Calculated properties

formula & symmetry & method & remark & result \\
\hline
W4Mo4Cr & Fmmm & r2SCAN meta-GGA & - & interband ε2 (3 eV) 20; interband ε2 (5 eV) 25 \\
monoclinic Na$_3$DyTm$_2$S$_6$ & C2/m, #12 & r2SCAN shifted to the HSE06 gap & - & refractive index at long wavelengths 2.21; electronic permittivity 4.87; refractive index at 589 nm 2.31; birefringence at long wavelengths 0.111; birefringence at 589 nm 0.137; Abbe number 16 \\
hexagonal La$_3$MnGaS$_7$ & P6$_3$, #173 & r2SCAN meta-GGA & - & electrons per atom (filled shells, La 5d) 1.7; electrons per atom (filled shells, La 4f) 0.2; band centre from the valence band top (filled shells, La 4f) -1.81 eV; electrons per atom (filled shells, Mn 3d) 5.3; band centre from the valence band top (filled shells, Mn 3d) -2.60 eV; electrons per atom (filled shells, Ga 4s) 0.9 \\
Nd2(C2O4)(HPO3)2·4H2O & P-1 & r2SCAN meta-GGA & - & electron mass (along [011]) 8.1 m_e; electron mass (at 3° from the normal to the bc plane) 35 m_e \\
thortveitite-type manganese pyrovanadate & - & r2SCAN+U & - & other spins edge below the valence band top 1.80 eV; other spins edge above the conduction band bottom 0.34 eV \\
double perovskite Ba$_2$DySbO$_6$ & - & r2SCAN meta-GGA & 4f levels left out & gap slope with pressure 80.4 meV/GPa; theoretical gap slope with log volume -11.8 eV; theoretical least direct gap slope with log volume -11.8 eV; hydrostatic bulk modulus 147 GPa \\
orthorhombic ZrNi$_5$Si$_2$ & Immm, #71 & r2SCAN meta-GGA & - & permittivity at 633 nm (ε1) -5.6; permittivity at 633 nm (ε2) 23 \\
orthorhombic Ti$_2$I$_3$Cl & Pmn2$_1$, #31 & r2SCAN+U+rVV10 & - & electron effective mass 6.50 m_e \\
monoclinic C$_4$H$_6$N$_{11}$NaO$_2$ & C2/c, #15 & r2SCAN meta-GGA & - & r2SCAN gap without the coupling 3.28 eV \\
orthorhombic Sc$_3$Ni$_4$P$_4$ & Immm, #71 & r2SCAN meta-GGA & - & reflectance (450 nm) 46 %; reflectance (550 nm) 49 %; reflectance (633 nm) 50 %; reflectance (650 nm) 49 % \\
rhombohedral Sc$_4$PtCu$_3$ & R-3m, #166 & r2SCAN meta-GGA & metallic, and in good metals electrons carry most of the heat & bulk over shear modulus 2.44; longitudinal sound speed 4.93 km/s; transverse sound speed 2.54 km/s; mean sound speed 2.84 km/s; Debye temperature 328 K; minimum lattice thermal conductivity 0.84 W/(m K) \\
orthorhombic DyNiGa$_4$ & Cmcm, #63 & r2SCAN meta-GGA & - & formation energy -0.57 eV/atom \\
tetragonal CrNi$_2$Pt & P4/mmm, #123 & r2SCAN meta-GGA & - & magnetic moment 0.55 μB/atom \\
Ra2CuO3 & Immm & r2SCAN meta-GGA & - & sizes of spin moments (with spin-orbit coupling, Cu) 0.40 μB \\
monoclinic Mg$_3$HfZr$_2$N$_6$ & C2/m, #12 & r2SCAN meta-GGA & - & mean Bader basin volume (Mg) 4.9 Å³; mean Bader basin volume (Hf) 10.2 Å³; mean Bader basin volume (Zr) 10.3 Å³; mean Bader basin volume (N) 15.2 Å³ \\
TiCu5Zn4 & P4/mmm & r2SCAN meta-GGA & - & magnetic moment 0.00 μB/atom \\